First-principles data

| Formula | Symmetry | System | Functional | Result |
|---|---|---|---|---|
| Ni₂Ge₃O₈ | Cmce, No. 64 | - | r2SCAN+U | shear modulus 87 GPa; Young's modulus 224 GPa |
| YAl₇N₈ | Cm, No. 8 | - | r²SCAN | formation energy -1.52 eV/atom |
| Ag₃BiTe₃ | R3̄, No. 148 | compare: mixture | DFT-LDA | volume in LDA 26.17 Å³ per atom; formation energy in LDA -0.046 eV per atom |
| AlSiP | R3m, No. 160 | - | HSE | calculated least direct gap 2.58 eV |
| ScMn₆Si₆ | P6/mmm, No. 191 | - | r²SCAN | shear modulus 127 GPa; Young's modulus 303 GPa |
| ordered Na₀.₅Li₀.₅VO₃(010) | C2/c, No. 15 | - | r²SCAN | surface energy 0.42 J/m2 |
| LiScO₂ | I4₁/amd, No. 141 | - | r2SCANh | volume 10.1 Å³/atom |
| C15 TaV2 | Fd-3m | - | the RPA on formation and cohesion (on r2SCAN's orbitals) | formation energy by the RPA -0.102 eV per atom |